With PBEsol, we obtain for PtMoSi [No. 62] a formation enthalpy of -0.54 eV atom⁻¹.

Calculations on Ga<sub>2</sub>Ag<sub>3</sub>Cu<sub>3</sub>Ca<sub>4</sub> [No. 166] (SL with (m, n) = (1, 1)) with PET-OMat-S (machine-learned potential) yield a volume per atom of 20.3 A^3/atom.

Calculations on Au<sub>2</sub>Cr<sub>3</sub>V<sub>3</sub> [No. 155] (SL with (m, n) = (1, 1)) with OFR2 (remark: doubtful: it includes the strain energy of another functional's geometry) yield a formation enthalpy of 0.08 eV atom⁻¹.

With HSE06+D3, we obtain for a freestanding sheet of ordered Ga<sub>0.5</sub>Al<sub>0.5</sub>Se<sub>0.5</sub>S<sub>0.5</sub> (parallel-stacked bilayer, Se on top of S) a lattice parameter a of 3.662 Å, an average nearest-neighbor distance of 2.385 Å, a vertical height h between the lowest and highest atoms of 13.31 Å and a spacing d between monolayer centers in the bilayer of 8.626 Å.

With r²SCAN, we obtain for Sc4InGaS2 [P-6m2] (1 + 1 superlattice) a calculated energy band gap of 0.00 eV.

With HSE06+D3(BJ), we obtain for a freestanding sheet of GaInSSe<sub>2</sub> (bilayer, one layer rotated by 180°, Se directly above In) (remark: doubtful: the run may have ended in a false, metastable or unconverged electronic or spin state) a calculated min. direct gap of 0.323 eV.

With MACE-MPA-0 (machine-learned potential), we obtain for antiperovskite SnSr<sub>3</sub>O [No. 221] a volume per atom of 27.5 A^3/atom.

With LDA, we obtain for C54 titanium digermanide [No. 70] a near-Fermi-level density of states (DOS, window half-width ≈ 0.4 eV) of 0.391 states/eV per atom.